When the (110) surface of Ti-V-Fe compound TiVFe$_2$ (#123) (6.1 Å thick film) is calculated with GGA-PBEsol, the mean distance to the nearest neighbour is 2.411 Å, the distance between the film's outermost nuclei is 4.362 Å and the shortest distance between two atoms is 2.318 Å.
We ran GGA-PBEsol on the (110) surface of AlN (Fm-3m) (7.2 Å film) and found that its mean distance to the nearest neighbour is 1.957 Å, its distance between the film's outermost nuclei is 5.643 Å and its shortest distance between two atoms is 1.936 Å.
We ran LDA on the (100) surface of ZrPtSi2 (Pmn21) (4.1 Å film) and found that its mean distance to the nearest neighbour is 2.490 Å, its distance between the film's outermost nuclei is 2.289 Å and its shortest distance between two atoms is 2.406 Å.
We ran PBE+D3(BJ) on a free-standing 2D crystal of Ga$_8$Se$_5$S$_3$ (#8) (1-layer) and found that its mean distance to the nearest neighbour is 2.412 Å, its height between the outermost atoms is 4.918 Å, its lattice constant a is 3.716 Å and its lattice constant b is 12.84 Å.
We ran PBE+D3(BJ) on a free-standing 2D crystal of BiSbSe$_2$Te (#160) (3L) and found that its mean distance to the nearest neighbour is 2.940 Å, its height between the outermost atoms is 26.36 Å and its mean spacing of the layers is 9.654 Å.
We ran GGA-PBE on the (110) surface of β-YPS (5.4 Å thick film) and found that its mean distance to the nearest neighbour is 1.746 Å, its distance between the film's outermost nuclei is 4.149 Å and its shortest distance between two atoms is 1.631 Å.
We ran GGA-PBEsol on the (11-20) surface of magnesium cadmium zinc selenide (MgCdZn$_3$Se$_5$) (#160) (8.2 Å thick film) and found that its mean distance to the nearest neighbour is 2.431 Å, its distance between the film's outermost nuclei is 7.013 Å and its shortest distance between two atoms is 2.367 Å.
When the (100) surface of alpha-PbO2-type tin(IV) oxide (7.1 Å thick film) is calculated with r²SCAN, the mean distance to the nearest neighbour is 2.006 Å, the distance between the film's outermost nuclei is 6.871 Å and the shortest distance between two atoms is 1.961 Å.
We ran GGA-PBE on the (0001) surface of C40 niobium disilicide (11.0 Å thick film) and found that its mean distance to the nearest neighbour is 2.591 Å, its distance between the film's outermost nuclei is 8.896 Å and its shortest distance between two atoms is 2.563 Å.
We ran GGA-PBEsol on the (110) surface of Ti-Co-Al compound TiCo$_2$Al$_2$ (#107) (4.0 Å thick film) and found that its mean distance to the nearest neighbour is 2.372 Å, its distance between the film's outermost nuclei is 2.314 Å and its shortest distance between two atoms is 2.313 Å.
When the (100) surface of YSc4N5 (C2/m) (14.1 Å film) is calculated with GGA-PBE, the mean distance to the nearest neighbour is 2.156 Å, the distance between the film's outermost nuclei is 12.61 Å and the shortest distance between two atoms is 2.016 Å.
When the (110) surface of Ta-W-Mo compound TaWMo (#42) (5.3 Å thick film) is calculated with GGA-PBE, the mean distance to the nearest neighbour is 2.561 Å, the distance between the film's outermost nuclei is 3.634 Å and the shortest distance between two atoms is 2.467 Å.
When the (10-10) surface of SiAl$_2$ (#164) (22.2 Å thick film) is calculated with GGA-PBE, the mean distance to the nearest neighbour is 2.706 Å, the distance between the film's outermost nuclei is 21.21 Å and the shortest distance between two atoms is 2.648 Å.
We ran GGA-PBEsol on the (110) surface of Ti-Ta-Ru compound TiTaRu$_2$ (#123) (6.5 Å thick film) and found that its mean distance to the nearest neighbour is 2.628 Å, its distance between the film's outermost nuclei is 4.438 Å and its shortest distance between two atoms is 2.579 Å.
When the (110) surface of FeCoB (Fmmm) (5.3 Å film) is calculated with GGA-PBEsol, the mean distance to the nearest neighbour is 2.031 Å, the distance between the film's outermost nuclei is 4.650 Å and the shortest distance between two atoms is 1.966 Å.
When the (001) surface of B33 HfNi (Cmcm) (12.0 Å film) is calculated with GGA-PBEsol, the mean distance to the nearest neighbour is 2.558 Å, the distance between the film's outermost nuclei is 9.912 Å and the shortest distance between two atoms is 2.519 Å.
We ran GGA-PBE on the (10-10) surface of TiSiC$_2$ (#186) (11.1 Å thick film) and found that its mean distance to the nearest neighbour is 1.889 Å, its distance between the film's outermost nuclei is 10.62 Å and its shortest distance between two atoms is 1.801 Å.
When the (110) surface of W-Cu-Al compound WCuAl$_4$ (#67) (9.0 Å thick film) is calculated with GGA-PBEsol, the mean distance to the nearest neighbour is 2.511 Å, the distance between the film's outermost nuclei is 7.031 Å and the shortest distance between two atoms is 2.428 Å.
When the (100) surface of lanthanum scandium antimonide (LaScSb) (#139) (4.5 Å thick film) is calculated with GGA-PBEsol, the mean distance to the nearest neighbour is 3.023 Å, the distance between the film's outermost nuclei is 2.455 Å and the shortest distance between two atoms is 2.929 Å.
We ran r²SCAN on the (100) surface of Ga$_2$AlAsSb$_2$ (#44) (8.6 Å thick film) and found that its mean distance to the nearest neighbour is 2.549 Å, its distance between the film's outermost nuclei is 7.027 Å and its shortest distance between two atoms is 2.427 Å.
When the (10-10) surface of C14 ScMn$_2$ (12.6 Å thick film) is calculated with GGA-PBEsol (remark: doubtful), the mean distance to the nearest neighbour is 2.436 Å, the distance between the film's outermost nuclei is 11.38 Å and the shortest distance between two atoms is 2.144 Å.
We ran GGA-PBEsol on a (110) slab of Fe (elemental iron) (roughly 14 Å in thickness, outermost Fe sites occupied by Cu) and found that its mean distance to the nearest neighbour is 2.425 Å, its height between the outermost atoms is 11.99 Å and its distance from a replaced site to the nearest atom of the rest of the film is 2.463 Å.
When the (11-20) surface of delta-tungsten mononitride (#187) (10.0 Å thick film) is calculated with r²SCAN, the mean distance to the nearest neighbour is 2.148 Å, the distance between the film's outermost nuclei is 8.441 Å and the shortest distance between two atoms is 2.100 Å.
When the (100) surface of YTaO$_4$ (yttrium orthotantalate) (#119) (6.0 Å thick film) is calculated with GGA-PBE, the mean distance to the nearest neighbour is 1.984 Å, the distance between the film's outermost nuclei is 5.348 Å and the shortest distance between two atoms is 1.848 Å.
When the (010) surface of HfPdSi (Pnma) (7.7 Å film) is calculated with GGA-PBEsol, the mean distance to the nearest neighbour is 2.522 Å, the distance between the film's outermost nuclei is 6.045 Å and the shortest distance between two atoms is 2.390 Å.
We ran GGA-PBE on the (110) surface of K3GaP2 (C2/c) (7.3 Å film) and found that its mean distance to the nearest neighbour is 2.696 Å, its distance between the film's outermost nuclei is 4.733 Å and its shortest distance between two atoms is 2.160 Å.
When t-hafnium(IV) oxide is calculated with GGA-PBEsol (remark: doubtful), the mean distance to the nearest neighbour is 2.076 Å and the mean distance from Hf to its 4 nearest neighbours is 2.076 Å.
When the (001) surface of Ag2Se (P212121) (3.8 Å film) is calculated with GGA-PBE, the mean distance to the nearest neighbour is 2.585 Å, the distance between the film's outermost nuclei is 2.540 Å and the shortest distance between two atoms is 2.573 Å.
When the (10-10) surface of titanium palladium germanide (TiPdGe) (#189) (3.8 Å thick film) is calculated with GGA-PBE, the mean distance to the nearest neighbour is 2.573 Å, the distance between the film's outermost nuclei is 2.565 Å and the shortest distance between two atoms is 2.530 Å.
When the (100) surface of Hf2TaC3 (C2/m) (20.4 Å film) is calculated with GGA-PBEsol, the mean distance to the nearest neighbour is 2.225 Å, the distance between the film's outermost nuclei is 18.29 Å and the shortest distance between two atoms is 2.062 Å.
We ran GGA-PBEsol on the (11-20) surface of ZrTiN2 (P-6m2) (6.1 Å film) and found that its mean distance to the nearest neighbour is 2.034 Å, its distance between the film's outermost nuclei is 4.688 Å and its shortest distance between two atoms is 1.961 Å.
When the (001) surface of alpha-moly disilicide (15.6 Å thick film) is calculated with GGA-PBEsol, the mean distance to the nearest neighbour is 2.559 Å, the distance between the film's outermost nuclei is 14.14 Å and the shortest distance between two atoms is 2.503 Å.